Mo3Rb2Te6W3 (P-6, hexagonal) was studied in r²SCAN+rVV10, where its energy of formation equals -0.49 eV per atom. Within r²SCAN+U, CoO6TiY2 (P21/c, monoclinic) is found to have an energy of formation of -3.25 eV per atom. NiAs-type AsTi was studied in GGA-PBE, where its energy of formation equals -0.92 eV per atom. Within r²SCAN, Cr2NiSb3 (R32, rhombohedral) is found to have an energy of formation of -0.13 eV per atom.